First-principles data

| Formula | Symmetry | Functional | Average volume per atom [Å³ per atom] |
|---|---|---|---|
| FePtPdCu | F222 | r2SCAN meta-GGA | 13.6 |